Computed values

## Sn2AsBr (space group Amm2), under 1.5 GPa pressure
r2SCAN results
remark: doubtful
density of states within about 0.2 eV of the Fermi level: 0.092 states/eV per atom

## Ba2YPaO6 (space group Fm-3m), under 10 GPa pressure
PBEsol results
volume: 15.6 Å³/atom